| Formula | System | Theory | Remark | Adsorption energy E_ads of the reactant (negative = exothermic) [eV] | net energy change from isolated reactants to isolated products [eV] | E(separated products) − E(separated reactants) at the best site found [eV] | ΔE (separated reactants → adsorbed products, before desorption) [eV] | Desorption energy of the gaseous byproduct [eV] |
|---|---|---|---|---|---|---|---|---|
| OH-terminated α-cristobalite SiO2(101) with 4.9 OH nm⁻² as single silanols | reaction O-Si(OH)(OEt)2* + H2O → O-Si(OH)2(OEt)* + EtOH (co-reactant's ligand exchange; following O-H* + Si(OEt)4 → O-Si(OEt)3* + EtOH and then O-Si(OEt)3* + H2O → O-Si(OH)(OEt)2* + EtOH; the grafted Si is bonded to one O of the surface), calculated in a cell of 1.63 square nanometers | r2SCAN+rVV10 | not checked against measurements | -0.82 | 0.32 | 0.11 | -0.72 | 1.04 |